{"formula": "wurtzite AlN", "sg": "P63mc", "case": "Ga on Al's site next to S on N's site, charge 0, spin 1/2, about Cs symmetry, nucleus: N with 4 Al at 1.86 to 1.90 Å, 3.21 Å from the atom with the most spin", "xc": "hybrid DFT (HSE06)", "principal ¹⁴N hyperfine value (smallest in size) [MHz]": 21.5, "principal ¹⁴N hyperfine value (middle in size) [MHz]": 21.6, "principal ¹⁴N hyperfine value (largest in size) [MHz]": 26.5, "core-polarization part of the isotropic ¹⁴N hyperfine coupling [MHz]": -1.10}